DFT-r2SCAN run on ruthenium tungsten oxide (RuWO5) in C2/c finished: average Ru-site bond length (5 nearest neighbors) = 2.007 Å